Computed values

HSE06 gives Cd3STe2 [P3m1, #156] a computed electronic band gap of 0.99 eV.
PBEsol+DMFT gives TiTa [P4/nmm] a largest paramagnetic-state d-shell local moment at long times of 0.303 μ_B, a maximum instantaneous local moment of a d shell of 1.662 μ_B and a mass enhancement m*/m of 1.173.